Computed values

compound & case & method & mean bond length from Ni to the ligand's amide N [Å] & mean bond length from Ni to water [Å] & number of hydrogen bonds donated to the outer waters & number of hydrogen bonds accepted from the outer waters \\
\hline
[Ni(C$_{4}$H$_{4}$NO$_{2}$)(H$_{2}$O)$_{5}$]⁺(aq) & octahedral, triplet, ligand bound by 1 amide N; ligand, in any protonation state: succinimidate & B3LYP-D4/C-PCM with 12 explicit outer waters & 2.106 & 2.116 & 8 & 6 \\